When Pb$_3$Pd$_6$Li$_5$ [No. 8] is calculated with r²SCAN, the volume is 17.3 Å^3/atom.